Calculations on thermal ALD of Pt on Pt(111) from Pt(CH3)2(cod), then O2, then NH3 (doses: 10 Pa for 2 s then 100 Pa for 10 s then 100 Pa for 10 s, with 5 s purges, cod: 1,5-cyclooctadiene) with a mean-field microkinetic model on r2SCAN+rVV10//rev-vdW-DF2 (worse than guessing on published processes) (remark: this model missed its lab check; the precursor already loosens a ligand as it lands; the model has no sink for the precursor's carbon, so any that stays limits growth; no sign that the precursor is stable) yield a highest temperature of the ALD window (scanned from 50 to 400 °C) of 400 °C. Calculations on thermal ALD of Ni on Ni(111) from Ni(tmeda)Cl2, then NH3, then H2 (doses: 10 Pa for 2 s then 100 Pa for 10 s then 100 Pa for 10 s, with 5 s purges, tmeda: tetramethylethylenediamine) with a mean-field microkinetic model on r2SCAN+rVV10//rev-vdW-DF2 (worse than guessing on published processes) (remark: this model missed its lab check; the model has no sink for the precursor's carbon, so any that stays limits growth; no sign that the precursor is stable; the precursor may be bound too weakly, as this method favours another spin) yield a highest temperature of the ALD window (scanned from 50 to 400 °C) of 400 °C.